Simulation summary

Q: What does HSE06 on r2SCAN+rVV10 geometries give for polar orthorhombic (Pca21) HfO2 ((001) film at -3% biaxial strain, lowest unconstrained path found for polarization reversal in 32 formula units)?
A: The theoretical band gap (at the transition state) is 6.10 eV.

Q: What does B2GP-PLYP-D3(BJ)//ωB97X-D3(BJ) give for the gas-phase dissociation EtCHO → CH2CHO + CH3 (parent molecule: propanal) (remark: not checked against measurements)?
A: The bond dissociation energy at 0 K is 3.49 eV.

Task: estimate the r2SCAN+rVV10 result for the reaction Mo(NtBu)2(NMe2)2 → Mo(NtBu)(NMe2)2* + NtBu* (Mo(NtBu)2(NMe2)2 = bis(tert-butylimido)bis(dimethylamido)molybdenum) at a full inhibitor layer of trimethoxy(propyl)silane (bound by Si(nPr)(OMe)3 → SiC5H13O2* + CH2O* + ½ H2; 2.0 per nm²), less one molecule per cell, on bare Mo(110) (1.54 nm² cell) (remark: not checked against measurements; a structure isn't fully relaxed; the inhibitors move aside, over an unknown barrier; the top may be a constrained point on the way into the layer).
Answer: transition-state energy (relative to the separated reactants) 2.72 eV and shift of the transition-state energy by the inhibitor (inhibited less uninhibited surface, each at its best site) 7.55 eV

Task: estimate the PBEsol result for a 2-atom Al cluster on bare α-Al2O3(0001) (unreacted with the surface) (remark: the same calculation in r2SCAN+rVV10 missed its lab check).
Answer: energy of the heaped or upright form less the flat-lying form -0.14 eV